Computed values

formula	case	functional	remark	result
a-InGaZnO4 obtained at a quenching rate of 3 K ps⁻¹	Zn atom (bonded to 3 O and 1 H; to 4 O without the defect; 1.70 Å from the defect) at an O vacancy holding two H (charge +2; as one H on metal and a hydroxyl; the missing O was bonded to 1 In, 1 Ga and 2 Zn; nearest metals Ga at 1.9 Å, Zn at 2.1 Å, Zn at 2.5 Å, In at 2.6 Å and Ga at 3.5 Å)	r2SCAN	such values missed their lab check; a learned potential made the glass; includes a lasting rearrangement of the glass	C_Q(⁶⁷Zn) 14.1 MHz; electric-field-gradient (EFG) asymmetry η 0.56
amorphous In-Ga-Zn-O (In:Ga:Zn = 1:3:2)	Zn atom (bonded to 4 O at 1.88 to 2.05 Å), melt-quench model no. 4, without defects	HSE06 on r²SCAN geometries	such values missed their lab check; a learned potential made the glass	C_Q(⁶⁷Zn) -21.7 MHz